Calculated properties

gold [Fm-3m], interstitial H at the 60° dislocation with Burgers vector b = 1/2⟨110⟩, Burgers vector 1/2⟨110⟩, line along ⟨110⟩, glide plane (111), one defect per 8.7 Å of line by GGA-PBEsol => bulk value of the shortest H bond length 1.86 Å, net charge on the hydrogen atom from Löwdin population analysis, in the bulk -0.23 e